NiNaGe2O6 (C2/c)
functional: PBE+U
E_form: -1.81 eV/atom

Ge8S3Se4Te (Pm)
functional: DFT-LDA
remark: doubtful: it includes the strain energy of another functional's geometry
E_form: -0.21 eV/atom